Simulation summary

triclinic C10H12Br2O2 (space group P-1) was studied in r2SCAN+rVV10 shifted to the HSE06 gap, where its n∞ equals 1.81, its electronic dielectric constant equals 3.28, its RI at 589 nm equals 1.88, its zero-frequency electronic birefringence Δn(0) equals 0.260, its birefringence at 589 nm equals 0.342 and its V-number equals 14.
Within r²SCAN, hexagonal Al3CuHf3Rh2 (space group P-62m) is found to have a plasma energy of 3.48 eV, a r.m.s. Fermi speed of 5.58 ×10⁵ m/s, a ρλ of 24.7 ×10⁻¹⁶ Ω m², a ħω_p,min of 1.70 eV, a highest plasma frequency ωp in any direction of 5.53 eV and a figure of merit ρλ along the optimal transport axis of 10.4 ×10⁻¹⁶ Ω m².